Computed values

SiGe2N4 (P2_1/m), (010) face, d_slab = 4.5 Å by MACE-MPA-0 (machine-learned potential) → surface formation energy 1.97 J/m^2
Ta3Ge2Si4 (C222), (001) face, d_slab = 6.6 Å by PET-OMat-S (machine-learned potential) → surface formation energy 2.09 J/m^2
rock-salt PbTe (Fm-3m), (110) surface, 9.3 Å film by PET-MAD-S 1.6 (machine-learned potential) → surface formation energy 0.27 J/m^2
Y-Sc compound YSc (P-6m2), (11-20) face, d_slab = 3.4 Å by PBEsol → surface formation energy 1.27 J/m^2
Ir-Mn compound IrMn (P4/mmm), (110) face, d_slab = 9.2 Å by PBEsol (remark: doubtful: it includes the strain energy of another functional's geometry) → surface formation energy 2.96 J/m^2
Ru-Ni compound RuNi (R-3m), (10-10) face, d_slab = 5.3 Å by PW91 (remark: doubtful: it includes the strain energy of another functional's geometry) → surface formation energy 2.65 J/m^2
WC-type molybdenum phosphide, (11-20) face, d_slab = 8.0 Å by PBEsol → surface formation energy 2.77 J/m^2
Ga3PAsSb (P3m1), (11-20) face, d_slab = 4.0 Å by r2SCAN (remark: doubtful: it includes the strain energy of another functional's geometry) → surface formation energy 0.49 J/m^2
Mg2ZnSTe2 (P3m1), (11-20) face, d_slab = 8.7 Å by PBE+D3(BJ) (remark: doubtful: it includes the strain energy of another functional's geometry) → surface formation energy 0.38 J/m^2
ferroelectric sodium nitrite, (010) face, d_slab = 13.7 Å by MACE-MPA-0+D3(BJ) (machine-learned potential) → surface formation energy 0.56 J/m^2
K3P (P63/mmc), (10-11) surface, 8.9 Å film by PBEsol (remark: doubtful: it includes the strain energy of another functional's geometry) → surface formation energy 0.29 J/m^2
FeB-type manganese monoboride, (001) face, d_slab = 4.1 Å by PBE (remark: doubtful) → surface formation energy 2.96 J/m^2
strontium hydride bromide (P4/nmm), (100) face, d_slab = 12.5 Å by PBE (remark: doubtful: it includes the strain energy of another functional's geometry) → surface formation energy 0.42 J/m^2
AlBNP (P3m1), (11-20) surface, 4.8 Å film by PBE → surface formation energy 1.32 J/m^2
rock-salt TiN (Fm-3m), (001) surface, 12.8 Å film by PET-MAD-S 1.6 (machine-learned potential) → surface formation energy 1.31 J/m^2
BeZn2S2Se (Imm2), (010) face, d_slab = 16.7 Å by MACE-MPA-0 (machine-learned potential) → surface formation energy 0.45 J/m^2
L12 NaPb3, (111) face, d_slab = 11.2 Å by r2SCAN → surface formation energy 0.33 J/m^2
dicobalt boride (I4/mcm), (101) face, d_slab = 6.4 Å by PBEsol → surface formation energy 3.14 J/m^2
HfSi4C5 (I-4), (100) face, d_slab = 14.1 Å by MS2 (remark: doubtful: it includes the strain energy of another functional's geometry) → surface formation energy 3.69 J/m^2
Ta2Nb2CN3 (C2/m), (010) face, d_slab = 7.5 Å by PBE (remark: doubtful: it includes the strain energy of another functional's geometry) → surface formation energy 2.85 J/m^2
lanthanum platinum germanide (LaPtGe) (I4_1md), (110) face, d_slab = 6.1 Å by PBEsol (remark: doubtful: it includes the strain energy of another functional's geometry) → surface formation energy 1.14 J/m^2
niobium digermanide (I4/mmm), (001) face, d_slab = 8.5 Å by PBE (remark: doubtful: it includes the strain energy of another functional's geometry) → surface formation energy 1.18 J/m^2
ScCoTeSe (P3m1), (11-20) face, d_slab = 3.7 Å by PET-OMat-S (machine-learned potential) → surface formation energy 0.28 J/m^2
molybdenum ruthenium phosphide (MoRuP) (P-62m), (10-10) face, d_slab = 21.0 Å by r2SCAN+rVV10 (remark: doubtful: it includes the strain energy of another functional's geometry) → surface formation energy 2.96 J/m^2